Simulation summary

[BEEF-vdW on rev-vdW-DF2 geometries] bare rutile SnO2(110), ordered monolayer of the phosphonic acid C11H23O3P (R-PO(OH)2 → RPO3H* + H*, R = undec-10-enyl, H* on a surface anion), 4.66 molecules per nm², 2 per cell (remark: this kind of calculation missed its lab check; sensitive to the slab's thickness; such changes were mostly too negative; not every molecule is bonded to the surface; protons moved, so the layer isn't quite the equation's product): work function change upon coating (vacuum level shift, no band bending) = -1.71 eV
[optB88-vdW on rev-vdW-DF2 geometries] clean Ir(111), ordered monolayer of the alcohol C4H10O (R-OH → RO* + ½ H2, R = butyl), 4.49 molecules/nm², 2 per cell (remark: this kind of calculation missed its lab check; such changes were mostly too negative; noisy by about 0.05 eV): work function shift ΔΦ on coating = -1.20 eV
[r2SCAN+rVV10 on rev-vdW-DF2 geometries] pristine AlN(10-10), ordered monolayer of the thiol C12H23F3S (R-SH → RS* + H*, R = 12,12,12-trifluorododecyl, H* on a surface anion), 2.59 molecules/nm², 2 per cell (remark: this kind of calculation missed its lab check; such changes were mostly too negative): work function change upon coating (vacuum level shift, no band bending) = -0.01 eV
[optB88-vdW on rev-vdW-DF2 geometries] clean Al(111), ordered monolayer of the thiol C6HF5S (R-SH → RS* + ½ H2, R = pentafluorophenyl), 3.63 molecules/nm², 2 per cell (remark: this kind of calculation missed its lab check; such changes were mostly too negative; noisy by about 0.05 eV; a thicker slab binds a little more weakly): work function shift ΔΦ on coating = 0.95 eV